non-crystalline InGaZnO4, Ga atom (neighbours O at 1.79, 1.85, 1.86 and 1.89 Å; nearest metal Zn at 2.83 Å; 3.77 Å from the defect) at interstitial H (charge +1; as a hydroxyl; nearest metals Ga at 2.4 Å, Zn at 2.4 Å, Zn at 2.5 Å, Zn at 2.8 Å and Ga at 2.9 Å) by LAK ΔSCF on r²SCAN geometries (remark: not checked against measurements; a learned potential made the glass; without the cell's charged background, about 0.2 eV higher per unit of positive charge) → core-level Ga 2p binding-energy shift (relative to its element's mean in the defect-free film) 0.40 eV